DFT results

reduced-density amorphous InGaZnO4 (ρ = 5.53 g cm⁻³), O atom (bonded to 3 In and 1 Zn; 3.42 Å from the defect) at an O vacancy (charge 0; the missing O was bonded to 1 In, 1 Ga and 1 Zn; nearest metals Zn at 2.2 Å, In at 2.2 Å, Ga at 2.6 Å, Zn at 3.2 Å and Zn at 3.3 Å) | r2SCAN (remark: not checked against measurements; a learned potential made the glass; it may ionize in a larger cell; with the core hole its sign may differ) | initial-state oxygen 1s core-electron binding energy minus its mean value in the film without defects: -0.67 eV | initial-state O 1s core-level shift (CLS) from the same atom's binding energy in the pristine structure: -0.40 eV